Simulation summary

| Formula | Symmetry | Theory | Bulk elastic modulus [GPa] |
|---|---|---|---|
| hexagonal Mn2NAs | P-6m2, hexagonal | SevenNet-l3i5 (machine-learned potential) | 277 |
| monoclinic AsB3O6 | C2, monoclinic | SevenNet-l3i5 (machine-learned potential) | 52 |